Crystal & Space group & Case & Theory & Remark & Result \\
\hline
the gas-phase ligand exchange TaF5 + SiH3N(CH3)2 → Ta(N(CH3)2)F4 + SiH3F & - & - & r2SCAN-D4//ωB97X-D3(BJ) & not checked against measurements & H(products) − H(reactants) at 298 K -25.8 kJ mol⁻¹ \\
SO2 adsorbed on Ru(0001), with a quarter layer of O in hcp hollows (2×2) & - & coverage 0.99 per nm², intact & r2SCAN+rVV10 & - & total Bader charge summed over the adsorbate atoms, net of nuclear charge -0.52 e; change in work function on adsorption (ΔΦ) 0.68 eV \\
the gas-phase reaction WOCl4 → WOCl3 + Cl & - & - & optB88-vdW//PBE0-D3(BJ) & - & 298 K enthalpy of reaction 310.5 kJ mol⁻¹ \\
the reactant complex of the gas-phase oxidative addition MoBr4 + Si2H6 → Mo(SiH3)2Br4 & - & triplet & ωB97X-D3(BJ) & - & internuclear distance R(Si-Si) of the bond that undergoes scission 2.33 Å; Si–Si Mayer bond order (breaking bond) 0.92; molybdenum–silicon distance of the shorter bond formed during the reaction 3.17 Å; Mayer bond order of the shorter Mo-Si bond formed in the reaction 0.19; Mo–Si distance for the longer bond formed in the reaction 4.03 Å; molybdenum–silicon Mayer bond order for the longer bond formed during the reaction 0.00 \\
Si$_3$N$_4$(0001) (β phase) covered by NH$_2$ at 6.0 per nm² and NH at 6.0 per nm² & - & etch step (*N)2(*NH)SiF + HF(g) → (*N)(*NH)SiF2 + *NH (HF breaking the Si-N back bond (to *N), with a neighbouring group of the surface as the proton's relay), periodic surface cell, 1.50 nm² in area & rev-vdW-DF2//r2SCAN+rVV10 & not checked against measurements & E$_{ads}$ before reaction (negative = bound) -0.74 eV; reaction energy from the separated reactants to the product 0.23 eV; ΔE$_{rxn}$ (separated reactants → product, most favourable site found) -0.18 eV \\
gas-phase reaction AsMe2(hmds) → AsMe2 + hmds & - & hmds: bis(trimethylsilyl)amido & r2SCAN-D4//PBE0-D3(BJ) & not checked against measurements & bond dissociation enthalpy, ΔH_298 264.0 kJ mol⁻¹ \\
[Hf(NO$_2$)(OH)$_3$(H$_2$O)$_2$] in aqueous solution & - & distorted octahedral, singlet, ligand bound by 1 O; ligand, in any protonation state: nitrite & B3LYP-D4/C-PCM with no outer waters & - & d(O–H) of the most positively charged hydrogen 0.971 Å; zero-point vibrational energy 246.8 kJ mol⁻¹; Hf coordination number 6 \\
InGaZnO4 & P2/m & Pt on Ga's site, with its cations ordered, in its lowest form at each charge & DFT-r2SCAN & not checked against measurements & relaxation volume in charge state 0 6.2 Å³ \\
wurtzite GaN & - & Al incorporated on the Ga sublattice, direction-averaged, at a neutral defect density of 1e20 cm^-3 & HSE06 (partly with r2SCAN force constants) + T-matrix and Boltzmann transport & the same calculation in r2SCAN missed its lab check & LTC at 300 K with a 20 nm boundary MFP 18.7 W/mK; LTC at 300 K with a 100 nm boundary MFP 45.8 W/mK; LTC at 300 K with a 1000 nm boundary MFP 99.2 W/mK \\
near-interface N dangling bond back-bonded to two Si for Si$_3$N$_4$ on Si(001) & - & 3.3 Å into the amorphous Si3N4 from interface 1, total charge 0, reaction: N-H + H′2 → N-H′ + HH′ & DFT-HSE06 & one path at one site in one model; not checked against measurements & relative energy of the initial configuration (zero: neutral passivated defect alone + gaseous H$_2$) 0.53 eV; relative energy of the transition structure (zero: neutral passivated defect alone + gaseous H$_2$) 3.52 eV; final-state energy relative to the isolated neutral passivated site and gas-phase H$_2$ 0.28 eV \\
tetragonal PbTiO3 & P4mm & W on Ti's site & DD-RSH-CAM & spin-orbit coupling matters here, and is left out; less sure for a partly filled d or f shell & transition level ε(+2/+1) measured from the VBM 2.45 eV; transition level ε(+2/+1) measured down from the CBM 1.43 eV; transition level ε(+1/0) measured from the VBM 3.45 eV; donor ionization energy (+1/0) 0.43 eV \\
amorphous oxide of In and Ga in the atomic ratio 1:1 & - & O atom (bonded to 2 In and 1 Ga; 2.54 Å from the defect) at an O vacancy (charge +2; the missing O was bonded to 3 In; nearest metals In at 1.9 Å, In at 2.3 Å, In at 2.4 Å, In at 3.1 Å and Ga at 3.2 Å) & DFT-r2SCAN & not checked against measurements; a learned potential made the glass; without the cell's charged background, about 0.2 eV higher per unit of positive charge; with the core hole its sign may differ & initial-state O 1s binding energy relative to the average for oxygen in the defect-free film -0.21 eV; initial-state O 1s core-level binding energy shift relative to the same atom in the defect-free structure 0.28 eV \\
SiO$_2$-on-GaN heterostructure with (1$\bar{1}$00) substrate orientation & - & O atom (bonded to 1 Si at 1.59 Å and 1 Ga at 1.79 Å with an angle of 121°; 0.7 Å into the amorphous SiO2 from the interface) in a stack & DFT-HSE06 & one small model of the interface & IAO partial charge on O in the ground state -0.86 e \\
NiSi(111) slab with one Ti atom substituted at the Ni site 4.0 Å below its Ni/Si-terminated surface & - & unit cell with b < a < c & r2SCAN+rVV10 on rescaled rev-vdW-DF2 geometries & the same calculation in rev-vdW-DF2 missed its lab check on pure metals & Ti_Ni defect formation energy (μ_Ti from solid Ti, μ_Ni from ferromagnetic bulk Ni) 1.28 eV \\
4H-SiC & - & N at an interstitial site, 4H polytype, charge 0, spin 1/2, about Cs symmetry, nucleus: Si with 4 C at 1.79 to 1.88 Å, 1.79 Å from the atom with the most spin, mean of 2 alike & r2SCAN on HSE06 geometries & - & integrated spin magnetization in the atom's Voronoi volume 0.005 electrons \\
O-doped Σ19 (116)[1$\bar{1}$0] symmetric tilt grain boundary of bcc Mo & - & interstitial segregant, 1.63 atoms/nm² of boundary & r2SCAN + Landauer transport & this method missed its lab check on pure metals' clean boundaries; may not be converged & added area-specific resistance vs. the undoped boundary 0.085 fΩ m²; specific resistance 0.936 fΩ m²; average electron reflection coefficient 53.6 %; Landauer conductance per unit cross-sectional area 0.5729 ×10¹⁵ S/m² \\
amorphous SiO$_2$ with a surface OH density of 4.1 nm⁻² & - & band of the symmetric N-C stretch of CH3 bonded to N (mixed with the rock of CH3 bonded to N; one mode per cell) at the reacting site after the step O-H* + O-Hf(C5H5)(NMe2)2* → (O)2Hf(C5H5)(NMe2)* + HNMe2 (earlier: HfCp(NMe2)3 binds at O-H and loses NMe2 as HNMe2), computational cell 1.5 nm² in area & DFT-PBEsol & not checked against measurements; one small patch, and a learned potential made the glass; the product may have lower forms; rough, from few k-points & infrared intensity per cell, sum of the two in-plane polarizations 96 km/mol \\
Rh & Fm$\bar{3}$m & Ar$_{i}$ diffusion & r2SCAN+rVV10 + harmonic transition-state theory on rescaled r2SCAN geometries and vibrations & not checked against measurements; the small cell strains the interstitial, raising its energy; the small cell strains the saddle, raising its energy; most of the impurity would be trapped at vacancies, so a measured diffusivity would be lower & log10 of the diffusion coefficient in m²/s at 100 °C -15.1; log10 of the diffusion coefficient in m²/s at 400 °C -11.3; log10 of the diffusion coefficient in m²/s at 800 °C -9.5; apparent activation energy of the diffusion coefficient at 400 °C 0.65 eV; log10 D$_0$ (D$_0$ in m²/s, T = 400 °C) -6.4 \\
dication [Ge(H$_2$O)$_3$]²⁺ in water & - & singlet trigonal-pyramidal species & ωB97M-V/SMD//B3LYP-D4 with 12 explicit outer waters & - & net intrinsic atomic orbital charge of the outer-sphere water molecules 0.71 e \\
HF* → F* + H* on Si-terminated TaSi$_2$(10$\bar{1}$2) & - & - & harmonic transition-state theory on RPBE//rev-vdW-DF2 & - & base-10 logarithm of the forward reaction rate constant in s⁻¹ at 200 °C 8.3; base-10 logarithm of the forward reaction rate constant in s⁻¹ at 300 °C 8.8; base-10 logarithm of the forward reaction rate constant in s⁻¹ at 400 °C 9.2; log10 of the backward rate constant in site⁻¹ s⁻¹ at 300 °C and unit coverages -0.2; log10 of the fraction of gas-phase collisions with the surface that lead to reaction at 300 °C -4.5 \\
wurtzite Al$_{0.75}$Sc$_{0.25}$N containing 8.33 at.% boron relative to total cations & - & (0001) film, +3% biaxial strain, one Al$_{32}$Sc$_{12}$B$_4$N$_{48}$ SQS & r2SCAN+rVV10 & this method missed its lab check & thickness-extensional coupling factor squared, k_t² 31.0 % \\
cleavage of free WO$_2$H$_2$⁺ into WO$_2$H and H with the charge retained on the H fragment & - & - & ωB97M-V//ωB97X-D3(BJ) & not checked against measurements & dissociation energy (T = 0 K) 5.17 eV \\
EtSH adsorbed on bare Ni(111) & - & coverage 1.20 per nm², intact & r2SCAN+rVV10 & at best metastable, as a reacted form is lower in r2SCAN+rVV10 & total Bader charge summed over the adsorbate atoms, net of nuclear charge 0.00 e; change in work function on adsorption (ΔΦ) -1.31 eV; absolute value of the Hirshfeld magnetic moment on the adsorbate 0.03 Bohr magnetons \\
scandium-doped Hf$_{0.5}$Zr$_{0.5}$O$_2$ in the polar Pca2_1 phase, Sc on 12.5% of cation sites with compensating V_O on 3.12% of O sites & - & (111) film, +2% biaxial strain, one Hf$_{14}$Zr$_{14}$Sc$_4$O$_{62}$ SQS & HSE06 on r2SCAN+rVV10 geometries & not checked against measurements; the polar phase is strongly distorted & theoretical E$_{gap}$ (counting any defect levels) 5.24 eV \\
gas-phase dissociative electron attachment e⁻ + Ta(NEt2)2 → Ta(NEt2)⁻ + NEt2 & - & - & ωB97M-V//ωB97X-D3(BJ) & not checked against measurements & thermodynamic threshold (T = 0 K) 3.75 eV \\
dissociation of adsorbed CH$_2$CH into C$_2$H$_2$* and H* on Si-terminated NiSi$_2$(111) & - & - & optB88-vdW//rev-vdW-DF2 & the same calculation in rev-vdW-DF2 missed its lab check & barrier height from the adsorbed reactant to the transition state 1.45 eV \\
the gas-phase dissociative electron attachment e⁻ + HfCl2(OMe) → HfCl2 + OCH3⁻ & - & - & B2GP-PLYP-D3(BJ)//ωB97X-D3(BJ) & not checked against measurements; spin-contaminated & thermodynamic threshold (T = 0 K) 3.87 eV \\
the gas-phase dissociative ionization e⁻ + Ti(SMe)4 → Ti(SMe)3⁺ + SMe + 2 e⁻ & - & - & r2SCAN-D4//ωB97X-D3(BJ) & not checked against measurements & thermodynamic threshold (T = 0 K) 9.84 eV \\
bare Si(100) p(2x2) slab with tilted dimers & - & one impact of a neutral 12 eV He atom, incident along the normal, on a line that passes 1.79 Å from Si at the top and 0.84 Å from Si 1.4 Å below the top, slab at 0 K, at the moment of the greatest force on the projectile & PBEsol on r2SCAN geometries & not checked against measurements; one trajectory, not a mean & potential energy relative to the slab at rest and the projectile at infinity 5.63 eV \\
hydroxylated MgO(111) surface with 13.1 bridging OH groups per nm² & - & Cl atom (in Cl3Hf; bonded to Hf; accepting an H bond from O; one of 3 alike) of the adsorbed product of the step O-H* + HfCl4 → O-HfCl3* + HCl, 1.09 nm⁻² coverage & r2SCAN ΔSCF on r2SCAN+rVV10 geometries & not checked against measurements; the product may have lower forms & chemical shift ΔE$_b$ of the chlorine 2p3/2 binding energy relative to chlorine bonded to hafnium in HfCl$_4$ vapour -4.80 eV; initial-state contribution to the Cl 2p3/2 core-level shift relative to Cl bonded to Hf in gas-phase HfCl$_4$ -3.98 eV; Cl 2p3/2 core-level shift minus its initial-state part, relative to Cl bonded to Hf in gas-phase HfCl$_4$ -0.82 eV \\
Al & Fm$\bar{3}$m & free-standing [111] nanowire (d = 0.45 nm), 7 atoms in one repeat length & RPBE on rescaled r2SCAN geometries & not checked against measurements & excess energy with respect to bulk at 0 K 0.952 eV atom⁻¹; excess energy per unit nominal surface area at 0 K 1.05 J/m² \\
antipolar orthorhombic (Pbca) ZrO2 with Ge on 12.5% of the cation sites, with the dopants filling adjacent cation planes in turn, normal to the polar phase's a axis & - & Zr$_{28}$Ge$_4$O$_{64}$ cell at its equilibrium lattice parameters & DFT-r2SCAN & not checked against measurements & theoretical E$_{gap}$ (counting any defect levels) 3.56 eV \\